Computed values

[MACE-MPA-0 (machine-learned potential)] hexagonal Zr3Pt3Ge2Si (P-62m): volume = 17.2 Å³/atom
[HSE06+D3] orthorhombic CO (Pnma), at 1 GPa: lattice constant a = 7.342 Å, lattice constant b = 5.423 Å, lattice constant c = 3.698 Å, density = 1.264 g/cm³, mean distance to the nearest neighbour = 1.131 Å, shortest distance from O to its first shell of neighbours = 1.131 Å; vs measured: CO (solid) at ambient pressure: density 1030 kg/m³, or 1.03 g/cm³ (solid cryogen)
[MACE-MPA-0 (machine-learned potential)] rhombohedral GdNiIn4Ge2 (R-3m) (remark: without LO-TO splitting): top optical phonon = 178 cm-1
[DFT (r2SCAN)] trigonal PdRu6Sn4 (P3m1), at 3 GPa: net moment = 0.34 μB/atom
[PET-OMat-S (machine-learned potential)] monoclinic CuZnGaSe3 (Cc): transverse speed of sound in a polycrystal = 2.275 km/s, elastic Debye temperature = 266.0 K
[PET-MAD-S 1.6 (machine-learned potential)] Cd4SSe2Te (I-4m2) (remark: without LO-TO splitting): top optical phonon = 206 cm-1
[r2SCAN+rVV10] Sn3S4Te2 (P3m1) (remark: doubtful: it includes the strain energy of another functional's geometry): energy of formation = -0.12 eV/atom
[DFT (PBEsol)] tetragonal Bi2O2Se (I4/mmm): computed band gap = 0.44 eV